Simulation summary

r²SCAN+rVV10 run on monoclinic C₈H₈K₂O₈Zn (C2/c) finished: volume = 11.0 Å³/atom